Calculated properties

crystal  case  theory  remark  net Mo gain per ALD cycle at a substrate temperature of 300 °C [atoms/nm²]  net Si gain per ALD cycle at a substrate temperature of 300 °C [atoms/nm²]
thermal ALD of MoSi2 on Mo/Si-terminated tetragonal MoSi2(110) from MoI4, then Si2H6  doses: 10 Pa for 2 s then 100 Pa for 10 s, with 5 s purges  a mean-field microkinetic model on RPBE//rev-vdW-DF2 (worse than guessing on published processes)  this model missed its lab check; growth from the precursor alone may be false; some by-products' volatility is assumed; self-limited growth  3.6  7.2